{"compound": "HfSiO4", "space_group": "I41/amd", "system": "Y on Hf's site, charge -1, atom: Si with 4 O at 1.61 to 1.63 Å, 3.0 Å from the defect", "method": "r2SCAN meta-GGA", "ground-state q_Bader(Si) [e]": 3.19, "change in Si Bader charge relative to the perfect crystal [e]": 0.00}
{"compound": "W(110) (clean surface)", "system": "(cyclopentadienyl)tris(dimethylamido)hafnium adsorbed on a full inhibitor layer of benzenethiol (bound by PhSH → C6H5* + S* + ½ H2; 2.0 per nm²), less one molecule per cell,, 1.48 nm² supercell, gas pressure 10 Pa", "method": "transition-state theory on optB88-vdW//r2SCAN+rVV10", "remark": "not checked against measurements; with estimated vibrations", "log10 of the equilibrium fractional coverage of the molecular (non-dissociated) precursor state at 250 °C, ignoring its reactions": -6.1}
{"compound": "amorphous InGaZnO₄ quenched at 3 K/ps", "system": "O atom (bonded to 1 In, 1 Ga and 2 Zn; to 1 Ga and 2 Zn without the defect; 3.91 Å from the defect) at interstitial H (charge -1; as H on metal; nearest metals Zn at 1.7 Å, Ga at 1.8 Å, Ga at 3.0 Å, Zn at 3.3 Å and Ga at 3.3 Å)", "method": "r2SCAN meta-GGA", "remark": "not checked against measurements; a learned potential made the glass; usually not the lowest form at this charge; includes a lasting rearrangement of the glass; without the cell's charged background, about 0.2 eV higher per unit of positive charge; with the core hole its sign may differ", "initial-state oxygen 1s core-electron binding energy minus its mean value in the film without defects [eV]": -0.30, "initial-state chemical shift of the O 1s XPS binding energy from the same atom's defect-free value [eV]": -0.03}
{"compound": "BN* → B* + N* on Al/Ir-terminated IrAl(110)", "method": "r2SCAN+rVV10//rev-vdW-DF2", "remark": "not checked against measurements", "reaction energy at infinite separation of the adsorbed species [eV]": 0.63}
{"compound": "asymmetric 22.6° grain boundary (13 -11 3)/(7 13 -9) (Σ13) in CsCl-type NiAl", "method": "PBEsol + Landauer transport", "remark": "the same calculation in r2SCAN missed its lab check on pure metals' clean boundaries", "specific resistance [fΩ m²]": 0.619, "mean reflection coefficient for electrons arriving from the (13 -11 3) grain [%]": 39.0, "mean reflection coefficient for electrons arriving from the (7 13 -9) grain [%]": 40.1, "specific Landauer conductance (per unit area) [×10¹⁵ S/m²]": 0.6387}
{"compound": "an isolated pair of neutral Ne and Bi atoms", "system": "lowest electronic state found, relative to the separate atoms", "method": "scalar-relativistic Hartree-Fock", "remark": "not checked against measurements", "pair interaction energy at an interatomic distance of 0.6 Å [eV]": 727.2, "pair interaction energy at an interatomic distance of 0.7 Å [eV]": 433.6, "pair interaction energy at an interatomic distance of 0.8 Å [eV]": 272.3}
{"compound": "loss of one H atom from adsorbed CH₃CNHCH₃ to the Ir(111) surface, leaving CH₃CNHCH₂* and H*", "method": "rev-vdW-DF2", "remark": "this method missed its lab check", "forward activation barrier from the adsorbed reactant [eV]": 0.95}
{"compound": "gas-phase reaction ZrCp2Cl2 + NH3 → ZrCpCl2(NH2) + CpH", "method": "transition-state theory on r2SCAN-D4//PBE0-D3(BJ)", "remark": "not checked against measurements; the barrier from the reactants' complex may be much higher", "log10 of the effective first-order rate constant in s⁻¹ for 100 Pa of coreactant at 200 °C": -10.8, "log10 of the effective first-order rate constant in s⁻¹ for 100 Pa of coreactant at 300 °C": -8.5, "log10 of the effective first-order rate constant in s⁻¹ for 100 Pa of coreactant at 400 °C": -6.8}